Calculations on an O atom (bonded to 2 In, 1 Ga and 1 Zn; 3.20 Å from the defect) at an O vacancy (charge 0; the missing O was bonded to 1 In, 2 Ga and 1 Zn; nearest metals Zn at 1.5 Å, Ga at 1.7 Å, Ga at 2.3 Å, In at 2.4 Å and Ga at 3.7 Å) in amorphous InGaZnO4 of low density (5.53 g/cm³) with HSE06 on r2SCAN geometries (remark: such values missed their lab check; a learned potential made the glass) yield a NQCC C_Q for ¹⁷O of 4.24 MHz.